{"compound": "AuIn", "space_group": "P4/mmm", "system": "input structure: Cmmm, No. 65", "method": "GGA-PBEsol", "remark": "doubtful", "electronic density of states near the Fermi level (within about 0.2 eV) [states/eV per atom]": 0.260, "mean Fermi velocity ⟨vF⟩ [10⁵ m/s]": 12.61}
{"compound": "Fe2Ni3", "space_group": "I4/mmm", "method": "GGA-PBE", "calculated band gap [eV]": 0.00}
{"compound": "NbV3Si3Ge", "space_group": "Pm", "method": "GGA-PBE", "V/N [Å³/atom]": 14.4}
{"compound": "InLiMn2O4", "space_group": "Pmm2", "method": "GGA-PBEsol", "V/N [Å³/atom]": 10.8}
{"compound": "ordered Ga0.875Al0.125P0.375As0.625", "space_group": "Pm", "system": "ε_biax = -2% in the (001) plane", "method": "PET-OMAD-S (machine-learned potential)", "strain energy per atom [meV/atom]": 8.865, "direction-averaged in-plane stress σip (positive for tension) [GPa]": -3.358}
{"compound": "Hg2SSe", "space_group": "P-4m2", "system": "+1% uniaxial strain along [001]", "method": "GGA-PBE", "strain energy per atom [meV/atom]": 0.174, "uniaxial stress (tension positive) [GPa]": 0.228}
{"compound": "natroxalate (NaCO2)", "system": "under uniaxial strain of +1% in the [010] direction, other dimensions fixed", "method": "HSE06@PBE", "calculated band gap [eV]": 5.20}
{"compound": "Sr2TiNbO6", "space_group": "P4/mmm", "method": "GGA-PBEsol", "formation energy from the elements [eV atom⁻¹]": -3.15}
{"compound": "ordered ZnSn0.5Si0.5O3", "space_group": "R3", "method": "MACE-MPA-0 (machine-learned potential)", "lowest zone-center optical phonon frequency (negative if imaginary) [cm-1]": 95.18}
{"compound": "PbCdSn2S4", "space_group": "C2/m", "system": "under biaxial strain of -2.25% in the (100) plane, other dimensions fixed", "method": "HSE06@PBE", "calculated smallest direct gap [eV]": 0.922}
{"compound": "Suzuki phase Li6MgF8", "system": "ε_biax = +1% in the (110) plane", "method": "GGA-PBEsol", "strain energy per atom [meV/atom]": 0.689, "direction-averaged in-plane stress σip (positive for tension) [GPa]": 1.252}
{"compound": "MnZnPCl", "system": "sheet", "method": "HSE03", "remark": "not the ground state", "magnetic moment [μB per atom]": 1.25}
{"compound": "GeSi2O6", "space_group": "C222", "system": "+3% [010] uniaxial strain", "method": "CHGNet 0.3.0 (machine-learned potential)", "V/N [Å³/atom]": 15.0}
{"compound": "La2YAl3O9", "space_group": "Cmmm", "system": "under biaxial strain of +3% in the (001) plane, other dimensions fixed", "method": "MACE-MPA-0 (machine-learned potential)", "strain energy per atom [meV/atom]": 26.20, "direction-averaged in-plane stress σip (positive for tension) [GPa]": 12.04}
{"compound": "BiSbS3", "space_group": "Cm", "method": "MACE-MPA-0 (machine-learned potential)", "remark": "doubtful: it includes the strain energy of another functional's geometry", "formation energy from the elements [eV atom⁻¹]": -0.23}
{"compound": "Sn2BiNbO6", "system": "sheet, +1.6% biaxial strain in its plane", "method": "r²SCAN", "mean distance to the closest neighbouring atom [Å]": 2.078, "vertical distance between the top and bottom atoms [Å]": 4.299, "shortest bond length from Sn to its first coordination sphere [Å]": 2.170, "longest Sn bond length in the first coordination shell [Å]": 2.170}
{"compound": "BaSe3", "space_group": "P-421m", "system": "+0.75% biaxial strain in the (001) plane", "method": "GGA-PBEsol", "lowest zone-center optical phonon frequency (negative if imaginary) [cm-1]": 57.26}
{"compound": "ScLaTiAlO6", "space_group": "R3", "method": "SevenNet-l3i5 (machine-learned potential)", "V/N [Å³/atom]": 11.7}
{"compound": "Pb4SSeTe2", "space_group": "Pm", "method": "r²SCAN", "remark": "doubtful: it includes the strain energy of another functional's geometry", "formation energy from the elements [eV atom⁻¹]": -0.56}
{"compound": "fcc Mg", "method": "PBE+SOC", "electronic density of states near the Fermi level (within about 0.2 eV) [states/eV per atom]": 0.462, "mean Fermi velocity ⟨vF⟩ [10⁵ m/s]": 11.55, "G_VRH [GPa]": 16.86, "Hill Young's modulus EH [GPa]": 43.84, "elastic modulus C11 [GPa]": 49.17, "elastic modulus C12 [GPa]": 30.14, "observed": "Mg (P63/mmc): shear modulus = 16.2 GPa; Mg (hcp, P63/mmc): Young's modulus = 44 GPa"}
{"compound": "Ca2ZnP2", "space_group": "I4/mmm", "method": "GGA-PBEsol", "V/N [Å³/atom]": 25.1}
{"compound": "CrNiAs2Se6", "space_group": "C2", "method": "r2SCAN+rVV10", "calculated band gap [eV]": 0.00}
{"compound": "ZrTeSe4", "space_group": "Cmmm", "system": "at p = 1.5 GPa", "method": "PET-OMat-S (machine-learned potential)", "V/N [Å³/atom]": 28.0}
{"compound": "LaFe3Si2", "space_group": "P6/mmm", "system": "NSP calculation", "method": "PW91", "remark": "doubtful: it includes the strain energy of another functional's geometry", "ΔE relative to the FM-initialized calculation [meV per Fe atom]": 103.3}